Simulation summary

We ran WC on zinc blende cadmium(II) selenide and found that its orientationally averaged effective hole mass (harmonic average) is 0.124 m0. In experiments on CdSe (P63mc), the hole mass is 0.6 m_e (density-of-states).
We ran PBEsol on a (110)-oriented 3C-carborundum surface (10.8 Å film, hydrogen-capped) and found that its surface energy referenced to the bulk and molecular H2 is -0.031 J m⁻².